At the HSEsol level, Sr2Zn3O5 (No. 38) shows a theoretical Eg of 3.5 eV.

At the r2SCAN+rVV10 level, a (011)-oriented surface of CuSbS (No. 62) shows a work function φ of 4.8 eV.

At the a calculation of effective masses (r2SCAN on HSE06's structure, without spin-orbit coupling) level, LaPS (No. 62) shows an abs(Ec↑ − Ec↓) of 0.00 eV, a vertical energy gap from the conduction band edge to the next band up of 0.63 eV, a closest approach in energy of the top valence band to the next lower band around the VBM of 0.00 eV, a hole effective mass in the lightest direction of 1.28 mₑ, an effective hole mass mh* along the direction of largest mass of 11.73 mₑ and an energy separation between the VBM and the opposite-spin valence band edge of 0.00 eV.

According to r2SCAN, the (001) surface of CaNiAs2 (Cmcm) (slab: large) has a DFT-r2SCAN OH adsorption energy of -0.45 eV, a DFT-r2SCAN COOH adsorption energy of -1.24 eV and a r²SCAN relative adsorption energy ΔΔE_ads(OH − COOH) of 0.79 eV.

According to r2SCAN, Pd2CuAl4 (P4/mmm) has a net magnetic moment μ of 0.0 μB per atom.

According to r2SCAN+rVV10, InSiSe3 (No. 148) has a G-modulus of 19 GPa and a Young's modulus (Y) of 47 GPa.

According to r2SCAN, Ti2NbO5 (No. 12) has a net magnetic moment μ of 0.0 μB per atom.

At the HSE06 level, Ca2TiO4 (No. 139) shows a formation enthalpy of -3.2 eV atom⁻¹.